First-principles data

With a collision-limit estimate on ωB97M(2)//PBE0-D3(BJ), we obtain for the gas-phase reaction TiCp2Me2 → TiCp2Me + Me (remark: not checked against measurements) an upper limit of log10 k∞ (k∞ in s⁻¹) at 200 °C of -1.6, an upper limit of log10 k∞ (k∞ in s⁻¹) at 300 °C of 2.0 and an upper limit of log10 k∞ (k∞ in s⁻¹) at 400 °C of 4.5.
Calculations on S replacing N in β-Si₃N₄ (charge -2, spin 1/2, on the N site with 3 Si at a mean 1.74 Å, about C1 symmetry, nucleus: N with 3 Si at 1.71 to 1.80 Å, 1.8 Å from the atom with the most spin) with HSE06 (remark: this charge is never the stable one) yield a ¹⁴N isotropic hyperfine coupling constant of 44.5 MHz, a ¹⁴N anisotropic hyperfine constant b (A∥ = a + 2b) of 3.03 MHz, a ¹⁴N quadrupole coupling constant e²qQ/h of -2.37 MHz, an asymmetry parameter η of 0.11, a spin-up minus spin-down electron count in the atom's Voronoi cell of 0.075 electrons and a site-projected net spin of s character (PAW sphere) of 0.014 electrons.
With r2SCAN+rVV10//rev-vdW-DF2, we obtain for surface decomposition of CC(O)CC(CF₃)O* to CC(O)CC(CF₂)O* + F* on the Al termination of θ-CuAl₂(001) (remark: the same calculation in rev-vdW-DF2 missed its lab check; the surface itself rearranges) an activation energy (Ea) relative to the adsorbed reactant state of 0.22 eV.
With LAK on r2SCAN geometries, we obtain for a Ga atom (bonded to 4 O; 2.98 Å from the defect) at an O vacancy holding one H (charge +1; as H on metal; the missing O was bonded to 1 In and 2 Zn; nearest metals Zn at 2.0 Å, In at 2.1 Å, Zn at 2.3 Å, Ga at 2.8 Å and Ga at 3.0 Å) in amorphous InGaZnO4 (remark: such values missed their lab check; a learned potential made the glass) a ⁷¹Ga quadrupole coupling C_Q (eQV_zz/h) of 15.0 MHz.